First-principles data

1. orthorhombic Li<sub>4</sub>SrPt (Pmma), (101)-oriented surface: DFT (r2SCAN) WF 2.68 eV
2. Mo3Fe3C (Fd-3m), (100) surface: DFT (r2SCAN) WF 3.89 eV
3. hexagonal SrAg<sub>4</sub>Cd (P-6m2), (11-20)-oriented surface: DFT (PBEsol) WF 3.73 eV
4. orthorhombic Nb<sub>2</sub>B<sub>3</sub> (Cmcm), (170)-oriented surface: DFT (r2SCAN) WF 4.43 eV
5. tetragonal VCo<sub>4</sub>Ga<sub>3</sub> (I4/mmm), (001)-oriented surface: DFT (r2SCAN) WF 4.27 eV
6. WReCoB2 (Imm2), (110) surface, no spin: DFT (r2SCAN) WF 4.93 eV
7. orthorhombic ErMnAl (Imma), (013)-oriented surface: DFT (r2SCAN) WF 3.78 eV
8. ZrNb2C2 (Immm), (103) surface: DFT (r2SCAN) WF 3.81 eV
9. hexagonal CrAs (P6<sub>3</sub>/mmc), (11-23)-oriented surface: DFT (r2SCAN) WF 4.56 eV
10. monoclinic Ba<sub>3</sub>Zn<sub>2</sub>As<sub>4</sub> (C2/m), (11-2)-oriented surface: r2SCAN+rVV10 WF 3.61 eV
11. HfAg3 (Pmmn), (001) surface: DFT (r2SCAN) WF 4.19 eV
12. orthorhombic Ta<sub>3</sub>W (Immm), (114)-oriented surface: DFT (r2SCAN) WF 4.18 eV
13. 1T-TiSe<sub>2</sub>, (0001)-oriented surface: DFT (r2SCAN) WF 5.52 eV
14. tetragonal LiMn<sub>2</sub>Ni<sub>9</sub> (P4/mmm), (113)-oriented surface: DFT (r2SCAN) WF 4.44 eV
15. orthorhombic Sc<sub>2</sub>SbSe (Pmmn), (011)-oriented surface: DFT (r2SCAN) WF 3.24 eV
16. tetragonal Fe<sub>5</sub>Ni<sub>2</sub> (I4/mmm), (110)-oriented surface: DFT (r2SCAN) WF 4.84 eV